Zn3InGaO6 (R3m)
functional: r²SCAN
specific heat cv at 298 K: 0.452 J/(g K)

FeSn(PO4)2 (P21/m)
functional: r2SCAN+U
specific heat cv at 298 K: 0.539 J/(g K)